Q: What does DD-PBE0 on HSE06 geometries give for interstitial Ag in 4H-SiC (P63mc) (4H polytype, charge 0, spin 1/2, about Cs symmetry, nucleus: Si with 4 C at 1.85 to 1.91 Å and 1 Si at 2.44 Å, 2.44 Å from the atom with the most spin) (remark: this charge is never the stable one; the isotropic part lacks core polarization)?
A: The isotropic ²⁹Si hyperfine coupling a is -25.0 MHz and the axial ²⁹Si hyperfine coupling b (A∥ = a + 2b) is -0.78 MHz.

Q: What does HSE06 give for substitutional Te complexed with substitutional B in elemental silicon (Si) (charge 0, spin 1/2, about Cs symmetry, nucleus: Si with 4 Si at 2.36 Å, 4.5 Å from the atom with the most spin) (remark: the cell is far too small for this state; sensitive to the k-mesh; the isotropic part lacks core polarization)?
A: The isotropic ²⁹Si hyperfine coupling a is -19.3 MHz and the axial ²⁹Si hyperfine coupling b (A∥ = a + 2b) is 0.12 MHz.

Task: estimate the PBEsol on HSE06 geometries result for a Si antisite on the N site complexed with a Si antisite on the N site in β-trisilicon tetranitride (charge -1, spin 1/2, on the N site with 3 Si at a mean 1.73 Å and the N site with 3 Si at a mean 1.73 Å, about C1 symmetry, nucleus: Si with 4 Si at 2.17 to 2.25 Å, part of the defect, 3.31 Å from the atom with the most spin) (remark: this charge is never the stable one; the isotropic part lacks core polarization).
Answer: isotropic ²⁹Si hyperfine coupling a 2.68 MHz and axial ²⁹Si hyperfine coupling b (A∥ = a + 2b) -0.37 MHz

Task: estimate the DD-PBE0 on HSE06 geometries result for C on O's site next to interstitial K in α-quartz SiO2 (P3221) (charge 0, spin 1/2, about C1 symmetry, nucleus: Si with 3 O at 1.61 to 1.65 Å and 1 C at 1.84 Å, part of the defect, 1.84 Å from the atom with the most spin) (remark: the isotropic part lacks core polarization).
Answer: isotropic ²⁹Si hyperfine coupling a 48.3 MHz and axial ²⁹Si hyperfine coupling b (A∥ = a + 2b) -1.72 MHz